First-principles data

* hydrogen interstitial in low-density a-InGaZnO4 with a density of 5.53 g cm⁻³, Δμ = 0 relative to ½H2, E_F = CBM, sample 6 with 168 atoms: DD-PBE0 (remark: a learned potential made the glass; not checked against measurements; includes a lasting rearrangement of the glass) formation energy at the most stable site (charge -1, as a hydroxyl beside two trapped electrons) -0.63 eV